Simulation summary

Within vdW-DF-cx, Ta$_2$Pt$_9$Ni in P4/mmm, #123 is found to have a mean density of states in a window of roughly ±0.4 eV centred on E$_F$ of 0.770 states/eV per atom, a spin polarization around the Fermi energy of -13.11 % and a highest spin magnetic moment among all atomic sites of 0.308 μ_B.

Within BEEF-vdW, LaGaBi$_2$ in P6/mmm, #191 is found to have a mean density of states in a window of roughly ±0.4 eV centred on E$_F$ of 0.324 states/eV per atom.

Within optB88-vdW, Ti2Ta2SSe7 in P3m1 (on the lattice of Hf2Ta2SSe7) is found to have a mean density of states in a window of roughly ±0.4 eV centred on E$_F$ of 0.506 states/eV per atom.

BaCaMnCoO$_5$ in I4/mmm, #139 (under uniaxial strain of +1% in the [001] direction) was studied in DFT (PBEsol), where its mean density of states in a window of roughly ±0.4 eV centred on E$_F$ equals 0.461 states/eV per atom, its spin polarization around the Fermi energy equals -36.15 % and its highest spin magnetic moment among all atomic sites equals 2.996 μ_B.

Os2Ni9As in P4/mmm was studied in DFT-LDA, where its mean density of states in a window of roughly ±0.4 eV centred on E$_F$ equals 1.504 states/eV per atom.

ZrTiMo$_2$Si$_2$ in Pmn2$_1$, #31 (at the lattice parameters of HfZrMo$_2$Si$_2$) was studied in HSE06 hybrid DFT, where its mean density of states in a window of roughly ±0.4 eV centred on E$_F$ equals 0.370 states/eV per atom.

Within DFT (PBEsol), TaMnIr$_2$ in Pmmm, #47 (remark: not the ground state) is found to have a mean density of states in a window of roughly ±0.4 eV centred on E$_F$ of 0.818 states/eV per atom and a highest spin magnetic moment among all atomic sites of 2.041 μ_B.

Ti$_8$CoPd$_3$ in P4/mmm, #123 was studied in DFT (PBEsol), where its mean density of states in a window of roughly ±0.4 eV centred on E$_F$ equals 0.815 states/eV per atom, its spin polarization around the Fermi energy equals -0.60 % and its highest spin magnetic moment among all atomic sites equals 0.487 μ_B.